DFT results

Calculations on clinopyroxene Ge2InNaO6 with HSE06 yield a calculated minimum direct band gap of 4.59 eV.
With r2SCAN, we obtain for the (10-12) surface plane of CuHf2N (P63/mmc) a WF of 3.37 eV.
With r2SCAN, we obtain for Cd2Li2O3 (R-3m) a heat of formation of -1.57 eV atom⁻¹.
With PBEsol, we obtain for Ba7Cu16AlO16 (I-42m) a compression modulus of 77 GPa.
With LDA, we obtain for Au2Si2Y (I4/mmm) a shear modulus μ of 51 GPa and a modulus of elasticity in tension of 137 GPa.
With Boltzmann equation in r2SCAN, we obtain for GeRh2 (Pnma) (temperature: 300) an average phonon linewidth-to-frequency ratio at 300 K from the Boltzmann transport equation with r2SCAN of 2.31 % and a r2SCAN BTE coherent share of κ_lat at 300 K of 7.39 %.
Calculations on RaLaAuS3 (Cmcm) with r2SCAN+rVV10 yield a net magnetic moment μ of 0.00 Bohr magnetons per atom.
Calculations on Co7Ni (Fm-3m) with r2SCAN yield a lowest energy change on exchanging the positions of two dissimilar atoms of -0.06 eV.